Computed values

- trigonal Bi2S (P-3m1): r²SCAN+D4 cell volume per atom 30.2 Å³ per atom
- orthorhombic Nb3GaSi (Cmmm), (131) surface plane: the study of adsorption in HSE06 (starting from r²SCAN's structures) adsorption energy E_ads of H at the HSE06 level -1.374 eV
- hexagonal Ca3La3(BO3)5 (P63mc): HSE06 calculated minimum vertical gap between the valence and conduction bands 6.54 eV
- tetragonal TiMnSb (P4/nmm): r2SCAN theoretical density 6.74 g/cm³, decomposition energy ΔEd (compound minus competing phases) -26 meV atom⁻¹, cohesion energy 3.89 eV per atom, density of states at the Fermi level 0.43 per eV per atom